DFT results

At the r2SCAN meta-GGA level, Zn incorporated on the Pd sublattice in PtPdCu6 in P4/mmm (1 in 4) shows a lattice parameter along the a axis of 3.670 angstrom, a unit cell dimension c of 7.354 angstrom, a ⟨d⟩ from the doped site to its 12 NNs of 2.576 angstrom and a relative variation of the volume per atom of -0.459 %.
According to DFT (PBEsol), Ru incorporated on the In sublattice in CuAu-ordered CuInS2 in P-4m2 (1 in 8) has an energy of substitution of 2.10 eV.
According to DFT (PBEsol), Te incorporated on the Bi sublattice (site 1 of 2) in NaScBi2O6 in R3 (7.14% Te) has a theoretical largest gap near EF of 0.701 eV and a theoretical HOMO-LUMO energy gap ΔEHL of 0.000 eV.
According to PBEsol+D3(BJ), the (100) surface of MgGa2Al2 in I4/mmm (6.2 Å film) (remark: doubtful) has a WF of 4.42 eV.